First-principles data

Formula  Case  Method  Remark  Result
a-SiO2 with Si-CH3 species at an areal density of 4.1 nm⁻²  etch step (*O)3Si(CH3) + HF(g) + H2O(g) → (*O)2SiF(CH3) + *OH + H2O(g) (HF breaking the Si-O back bond, with H2O as the proton's relay), initial d(Si-O) = 1.61, 1.64, 1.66 Å and d(Si-C) = 1.84 Å at the reacting Si, 1.66 Å bond broken, cell area 1.45 nm²  HSE06-D3(BJ)//r²SCAN+rVV10  not checked against measurements; a better way to the gas may need less; may include the release of crowding strain; one patch of a glass that a learned potential made; one site of one small amorphous model  desorption energy E_des of the volatile product 0.65 eV
otherwise clean Si(001)-2×1, calculated in a cell of four dimers  reaction H* + H* → H2(g) (recombinative desorption) at neighbouring atoms of two dimers in one row (Si-H and Si-H), A = 1.18 nm² per surface cell  rev-vdW-DF2//r²SCAN+rVV10  not checked against measurements; a bare dimer is flat rather than buckled in some state; a state with two lone dangling bonds may have a lower, spin-polarized form; includes a rearrangement after desorption  desorption energy of the gas-phase product -0.43 eV